Simulation summary

With SCAN, we obtain for Ga3AlPAs3 (space group Pmm2) (remark: doubtful: it includes the strain energy of another functional's geometry) a heat of formation of -0.5 eV/atom.

Calculations on monoclinic In₄AsPSb₂ (space group Cm, monoclinic) with DFT-PBEsol yield a heat of formation of -0.1 eV/atom.

Calculations on orthorhombic Mo₃Nb₂Si (space group Cmmm, orthorhombic) with DFT-HSE06 yield a heat of formation of -0.2 eV/atom.

With DFT-PBEsol, we obtain for BaCuGaSn2 (space group I4mm) a heat of formation of -0.5 eV/atom.